1. trigonal GaInNSb in P3m1, constrained to the InAlNSb lattice: PBEsol (remark: doubtful: the k-mesh, or the interpolation on it, may be too coarse) DOS within ~0.2 eV of E<sub>F</sub> 0.282 states/eV per atom
2. orthorhombic ordered Ge<sub>0.5</sub>Si<sub>3.5</sub>C in Imm2, constrained to the SnSi<sub>7</sub>C<sub>2</sub> lattice: rMS-RPBEl DOS within ~0.2 eV of E<sub>F</sub> 0.228 states/eV per atom
3. cubic GaHfIr<sub>2</sub> in Fm-3m, constrained to the HfMnIr<sub>2</sub> lattice: PBEsol DOS within ~0.2 eV of E<sub>F</sub> 1.019 states/eV per atom, average Fermi velocity 2.629 10⁵ m/s, elastic modulus C<sub>11</sub> 79.12 GPa, elastic modulus C<sub>12</sub> 317.2 GPa, elastic modulus C<sub>44</sub> 74.10 GPa
4. monoclinic S<sub>6</sub>TaW<sub>2</sub> in Cm, uniaxial strain ε = +1.6% along [010]: GAM DOS within ~0.2 eV of E<sub>F</sub> 0.297 states/eV per atom
5. tetragonal CGaSc<sub>2</sub>Y in P4/mmm: PBEsol DOS within ~0.2 eV of E<sub>F</sub> 0.264 states/eV per atom, Voigt–Reuss–Hill shear modulus 79.72 GPa, Hill-averaged Young's modulus 188.4 GPa, elastic modulus C<sub>11</sub> 219.0 GPa, elastic modulus C<sub>12</sub> 51.44 GPa, elastic modulus C<sub>13</sub> 30.29 GPa
6. tetragonal FeSi<sub>2</sub> in I4/mmm: PBEsol DOS within ~0.2 eV of E<sub>F</sub> 0.860 states/eV per atom, average Fermi velocity 2.711 10⁵ m/s, spin polarization near the Fermi level -48.51 %, maximum spin magnetic moment on a single atom 0.534 Bohr magnetons, relative total energy (Cmce phase taken as zero) 283.3 meV atom⁻¹
7. orthorhombic AlCo in Pnma: HSE06 DOS within ~0.2 eV of E<sub>F</sub> 0.438 states/eV per atom
8. orthorhombic Al<sub>4</sub>As<sub>3</sub>N in Amm2: r²SCAN+D4 DOS within ~0.2 eV of E<sub>F</sub> 0.077 states/eV per atom
9. hcp Fe, [11-20]–[1-100] shear strain: +2.4%: mBEEF DOS within ~0.2 eV of E<sub>F</sub> 1.139 states/eV per atom, average Fermi velocity 3.740 10⁵ m/s, elastic strain energy 3.147 meV atom⁻¹, shear stress component 4.824 GPa
10. rock-salt AsSn in Fm-3m: SCAN+rVV10 DOS within ~0.2 eV of E<sub>F</sub> 0.297 states/eV per atom, average Fermi velocity 15.84 10⁵ m/s
11. hexagonal Au<sub>2</sub>MgY in P6<sub>3</sub>/mmc: PBEsol DOS within ~0.2 eV of E<sub>F</sub> 0.619 states/eV per atom
12. cubic Au<sub>5</sub>La in F-43m: OFR2 DOS within ~0.2 eV of E<sub>F</sub> 0.519 states/eV per atom
13. tetragonal Cd<sub>3</sub>Se<sub>4</sub>Sn in I4/mmm: WC DOS within ~0.2 eV of E<sub>F</sub> 0.166 states/eV per atom
14. tetragonal Al<sub>2</sub>CrFe<sub>5</sub> in I4/mmm, uniaxial strain ε = +1.2% along [001]: PBEsol DOS within ~0.2 eV of E<sub>F</sub> 0.914 states/eV per atom, spin polarization near the Fermi level 36.54 %, maximum spin magnetic moment on a single atom 2.221 Bohr magnetons, MAE (positive for easy axis) 0.003 meV atom⁻¹, volumetric magnetocrystalline anisotropy K<sub>mc</sub> (positive for easy axis, negative for easy plane) 0.045 MJ/m³, orbital magnetic moment of the most magnetic element 0.020 Bohr magnetons
15. orthorhombic P<sub>3</sub>SSc<sub>4</sub> in Cmmm, -0.8% (100) biaxial strain: vdW-DF-C09 DOS within ~0.2 eV of E<sub>F</sub> 0.209 states/eV per atom, elastic strain energy 1.582 meV atom⁻¹, mean biaxial stress (tension positive) -1.855 GPa
16. rhombohedral Cd<sub>4</sub>S<sub>2</sub>Se<sub>3</sub>Sn in R-3m: r2SCAN DOS within ~0.2 eV of E<sub>F</sub> 0.102 states/eV per atom
17. rhombohedral ordered Ge<sub>1.5</sub>Si<sub>1.5</sub>C<sub>2</sub> in R3m, at p = 4 GPa: HSE06 DOS within ~0.2 eV of E<sub>F</sub> 0.147 states/eV per atom
18. tetragonal Au<sub>3</sub>Cu in I4/mmm: r²SCAN+SOC DOS within ~0.2 eV of E<sub>F</sub> 0.263 states/eV per atom, average Fermi velocity 11.48 10⁵ m/s
19. orthorhombic Cu<sub>2</sub>SiTe<sub>3</sub> in Imm2: PBEsol DOS within ~0.2 eV of E<sub>F</sub> 0.134 states/eV per atom, Voigt–Reuss–Hill shear modulus 26.19 GPa, Hill-averaged Young's modulus 68.84 GPa, VRH Poisson's ratio 0.314, speed of sound (longitudinal, polycrystalline) 4.061 km s⁻¹, polycrystalline shear wave velocity 2.114 km s⁻¹
20. Zr4Te5S in C2/m, +1.5% biaxial strain in the (010) plane: LDA (remark: doubtful) DOS within ~0.2 eV of E<sub>F</sub> 0.361 states/eV per atom
21. orthorhombic NiSi in Pmmn, [001]–[010] shear strain: +3.38%: optPBE-vdW DOS within ~0.2 eV of E<sub>F</sub> 0.310 states/eV per atom, average Fermi velocity 5.694 10⁵ m/s, elastic strain energy 4.537 meV atom⁻¹, shear stress component 3.612 GPa
22. trigonal Se<sub>2</sub>Te<sub>4</sub>V<sub>3</sub> in P3m1, ferromagnetic: r2SCAN DOS within ~0.2 eV of E<sub>F</sub> 0.221 states/eV per atom, spin polarization near the Fermi level 40.78 %, maximum spin magnetic moment on a single atom 1.307 Bohr magnetons
23. SrAg2Pb2 in P4/nmm, on the lattice of SrAg2Sn2: OFR2 (remark: doubtful) DOS within ~0.2 eV of E<sub>F</sub> 0.474 states/eV per atom
24. tetragonal PSc<sub>5</sub>Se<sub>4</sub> in I4/m, uniaxial strain ∥ [100]: +1.6%, transverse dimensions constant: vdW-DF-cx DOS within ~0.2 eV of E<sub>F</sub> 0.498 states/eV per atom